Simulation summary

| formula | system | method | remark | C 1s core ionization energy (relative to the vacuum level of the surface with no adsorbate, calibrated using one experimental peak) [eV] |
|---|---|---|---|---|
| bare monoclinic HfO2(001) | C atom (bonded to 3 H and Al; C-Al 1.95 Å) of intact adsorbed AlMe3, coverage 0.95 per nm² | PBEsol ΔSCF on r2SCAN+rVV10 geometries | its lab check passed, but had no case like this; the surface is metastable, as it has a lower form; at best metastable, as a reacted form is lower | 288.53 |
| α-cristobalite SiO2(101) with 4.9 single silanols per nm² | C atom (in C2H3Cl2HfO2; bonded to 3 H and C) of the adsorbed product of the step O-HfCl3* + AcOH → O-HfCl2(OAc)* + HCl (earlier: HfCl4 binds at O-H and loses Cl as HCl), coverage 0.61 per nm² | HSE06 ΔSCF on r2SCAN+rVV10 geometries | its lab check passed, but had no case like this; the product may have lower forms | 291.38 |